{"formula": "La–W pair (neutral atoms, isolated)", "case": "lowest electronic state found, relative to the separate atoms", "xc": "scalar-relativistic PBE0", "remark": "not checked against measurements", "pair interaction energy at an interatomic distance of 0.9 Å [eV]": 493.0, "pair interaction energy at an interatomic distance of 1 Å [eV]": 307.5}
{"formula": "He–Xe pair (neutral atoms, isolated)", "case": "lowest electronic state found, relative to the separate atoms", "xc": "scalar-relativistic r²SCAN", "remark": "this method missed its lab check on noble gases' repulsion below 80 eV", "pair interaction energy at an interatomic distance of 2.4 Å [eV]": 0.456, "pair interaction energy at an interatomic distance of 2.6 Å [eV]": 0.232, "pair interaction energy at an interatomic distance of 2.8 Å [eV]": 0.116, "pair interaction energy at an interatomic distance of 3 Å [eV]": 0.058, "pair interaction energy at an interatomic distance of 3.25 Å [eV]": 0.024}
{"formula": "Mo–W pair (neutral atoms, isolated)", "case": "lowest electronic state found, relative to the separate atoms", "xc": "scalar-relativistic r²SCAN", "remark": "not checked against measurements", "pair interaction energy at an interatomic distance of 0.35 Å [eV]": 10393.9, "pair interaction energy at an interatomic distance of 0.4 Å [eV]": 7122.2, "pair interaction energy at an interatomic distance of 0.45 Å [eV]": 4980.7, "pair interaction energy at an interatomic distance of 0.5 Å [eV]": 3503.1, "pair interaction energy at an interatomic distance of 0.6 Å [eV]": 1851.8, "pair interaction energy at an interatomic distance of 0.7 Å [eV]": 1054.8}
{"formula": "an isolated pair of neutral V and Zn atoms", "case": "lowest electronic state found, relative to the separate atoms", "xc": "scalar-relativistic LDA", "remark": "not checked against measurements", "pair interaction energy at an interatomic distance of 0.25 Å [eV]": 7508.4, "pair interaction energy at an interatomic distance of 0.3 Å [eV]": 4847.5, "pair interaction energy at an interatomic distance of 0.35 Å [eV]": 3307.6, "pair interaction energy at an interatomic distance of 0.4 Å [eV]": 2357.6, "pair interaction energy at an interatomic distance of 0.45 Å [eV]": 1653.6, "pair interaction energy at an interatomic distance of 0.5 Å [eV]": 1161.1}